Formula, Space group, System, Theory, Remark, Result
YSO, P1, -, DFT-PBEsol, -, ρ 4.367 g/cm³; ⟨d_NN⟩ 2.143 Å; lattice constant a 3.759 Å; unit-cell parameter b 7.771 Å; lattice parameter c 7.835 Å
Sc2TiN3, Cmmm, -, DFT-r2SCAN, -, ρ 4.671 g/cm³; ⟨d_NN⟩ 2.168 Å; lattice constant a 4.409 Å; unit-cell parameter b 13.20 Å; lattice parameter c 4.395 Å
V2Ir5Mn, Amm2, -, DFT-r2SCAN, doubtful, "ρ 16.85 g/cm³; ⟨d_NN⟩ 2.655 Å; lattice constant a 4.347 Å; unit-cell parameter b 5.447 Å; lattice parameter c 9.305 Å; ⟨d_NN⟩ (V site, 12-fold coordination) 2.690 Å"
MgAg2GeSe4, Ama2, -, DFT-r2SCAN, -, ρ 5.049 g/cm³; ⟨d_NN⟩ 2.461 Å; lattice constant a 8.551 Å; unit-cell parameter b 8.497 Å; lattice parameter c 11.38 Å
Ca2VRh3, R-3m, -, DFT-PBEsol, -, "ρ 7.091 g/cm³; ⟨d_NN⟩ 2.639 Å; lattice constant a 5.545 Å; lattice parameter c 11.61 Å; ⟨d_NN⟩ (V site, 6-fold coordination) 2.511 Å"
Zr12In2BiAs, Fm-3, -, DFT-r2SCAN, -, "ρ 7.527 g/cm³; ⟨d_NN⟩ 2.890 Å; lattice constant a 11.24 Å; ⟨d_NN⟩ (As site, 12-fold coordination) 3.039 Å"
Nb3MoAl4, P-1, -, DFT-PBEsol, -, ρ 6.078 g/cm³; ⟨d_NN⟩ 2.707 Å; lattice constant a 6.717 Å; unit-cell parameter b 6.727 Å; lattice parameter c 6.728 Å
NbMo4Co, F-43m, -, DFT-PBEsol, not the ground state; doubtful, ρ 9.339 g/cm³
HfVSn2S8, P3m1, spins alternating (10-10) planes, rVV10, -, ρ 4.520 g/cm³; ⟨d_NN⟩ 2.529 Å
Y6Ga3O2, I4/mmm, -, DFT-r2SCAN, -, ρ 5.221 g/cm³; ⟨d_NN⟩ 2.505 Å; lattice constant a 4.617 Å; lattice parameter c 23.11 Å; Ga-site bond distance averaged over the first neighbor shell 3.126 Å
BeCd5S6, P3m1, -, DFT-HSE06, -, ρ 4.450 g/cm³; ⟨d_NN⟩ 2.439 Å; lattice constant a 4.046 Å; lattice parameter c 20.09 Å; S-site bond distance averaged over the first neighbor shell 2.489 Å
GdMnRuSn2, I-4m2, -, DFT-PBEsol, -, "ρ 8.904 g/cm³; ⟨d_NN⟩ 2.729 Å; lattice constant a 4.183 Å; lattice parameter c 11.74 Å; ⟨d_NN⟩ (Sn site, 5-fold coordination) 2.635 Å"